First-principles data

a 2-atom Ir cluster on bare monoclinic ZrO2(-111) (lowest form found, unreacted with the surface) was studied in HSE06+D3(BJ)//r²SCAN+rVV10 (remark: the same calculation in r2SCAN+rVV10 missed its lab check; rests on an intact structure that is metastable against reacting with the surface), where its binding energy per atom against isolated adatoms (positive if bound) equals 1.03 eV, its energy to detach one atom as an isolated adatom equals 2.07 eV and its binding energy per atom against free atoms (positive if bound) equals 3.86 eV.

The F_i–Mg_Ga complex in hexagonal GaN (charge -1, spin 1/2, about Cs symmetry, nucleus: Ga with 4 N at 1.89 to 1.96 Å, 1.89 Å from the atom with the most spin) was studied in HSE, where its quadrupole coupling eQVzz/h of ⁶⁹Ga equals 18.8 MHz, its field-gradient asymmetry η equals 0.29, its net spin on the atom (in its Voronoi cell) equals -0.002 electrons, its net s spin on the atom (in its PAW sphere) equals -0.006 electrons, its net p spin on the atom (in its PAW sphere) equals -0.009 electrons and its net d spin on the atom (in its PAW sphere) equals 0.011 electrons.

Within HSE, the point defect Re_Ga in β-Ga2O3 [C2/m] (gallium site having 4 oxygen neighbours, mean distance 1.84 Å, excess of spin-up over spin-down worth 0 μB at charge +4 and 1 μB at charge +3, charge +3 relaxed to a metastable form) (remark: such values missed their lab check) is found to have a relaxation energy (charge +4, from the geometry of charge +3) of 1.32 eV and a relaxation energy (charge +3, from the geometry of charge +4) of 1.64 eV.

Within r²SCAN, an O atom (bonded to 1 In, 1 Ga and 2 Zn at 1.88 to 2.37 Å) in a-InGaZnO (In:Ga:Zn = 1:2:1) (quenched structure 5, no defects) (remark: such values missed their lab check; a learned potential made the glass) is found to have a quadrupole coupling C_Q of ¹⁷O of -2.54 MHz and a field-gradient asymmetry η of 0.79.

Within HSE, the Zn_Sn–Nb_Sn complex in rutile O2Sn (charge +1, spin 1, about C1 symmetry, nucleus: Sn with 6 O at 2.03 to 2.08 Å, 4.7 Å from the atom with the most spin) is found to have a net spin on the atom (in its Voronoi cell) of -0.001 electrons.

The band of the symmetric C-H stretch of CH3 bonded to C (the lower in wavenumber of 2 such; one mode per cell) at the reacting site before the step ZnEt* → Zn* + Et* (earlier: ZnEt2 dissociates at its bond to Et) on clean Ir(111) (1.0 nm² per periodic cell) was studied in GGA-PBEsol (remark: such values missed their lab check in r2SCAN+rVV10), where its harmonic wavenumber equals 2839 cm-1.

The reaction Zn-O + H2 → Zn-H + H-O of one molecule with one Zn-O bond in amorphous phase of Zn2SiO4 (representative Zn–O bond of 1.87 Å, attacked Zn 4-coordinated by O, leaving O bonded to 1 Si and 2 Zn at 111° and 127° to the bond, reactant complex with the molecule alongside) was studied in r²SCAN+rVV10 (remark: a learned potential made the glass), where its distance from the attacked Zn to the leaving O equals 1.87 Å, its distance from the attacked Zn to the molecule's attacking H equals 4.92 Å, its distance from the molecule's attacking H to the transferred H equals 0.75 Å and its distance from the leaving O to the transferred H equals 5.31 Å.

Within LAK on r²SCAN geometries, an O atom (neighbours Ga at 1.82 Å (which has 4 O), Zn at 1.93 Å (3 O), Zn at 1.95 Å (4 O); 3.51 Å from the defect) at an O vacancy holding one H (charge 0; as H on metal; the missing O was bonded to 4 Zn; nearest metals Zn at 2.0 Å, Zn at 2.0 Å, Zn at 2.1 Å, Zn at 2.3 Å and Zn at 3.5 Å) in amorphous gallium zinc oxide with an atomic Ga:Zn ratio of 1:5 (remark: a learned potential made the glass; it may ionize in a larger cell; this form is never the stable one in HSE06) is found to have a net s spin on the atom (in its PAW sphere) of 0.007 electrons and a net p spin on the atom (in its PAW sphere) of 0.052 electrons.